Calculated properties

## LaRh4Sn [F-43m], 119Sn Mössbauer spectrum
r2SCAN meta-GGA results
chemical isomer shift of tin relative to SnO<sub>2</sub> or CaSnO<sub>3</sub>: 2.17 mm/s
quadrupole splitting ΔE<sub>Q</sub> of Sn: 0.00 mm/s

## Ti6Au2ON [Fm-3m]
r2SCAN meta-GGA results
spontaneous magnetization: 0.24 T
spin polarization P at the Fermi energy: 27 %

## hexagonal MnNi<sub>6</sub>Zn [P-6m2]
r2SCAN meta-GGA results
net magnetic moment μ: 0.89 Bohr magnetons per atom

## MgCrF6 [P312]
r²SCAN with spin–orbit coupling results
μ<sub>orb</sub> of Cr (spins ∥ c): -0.023 μ_B
orbital magnetic moment of chromium with spins along [1 −1 0]: -0.046 μ_B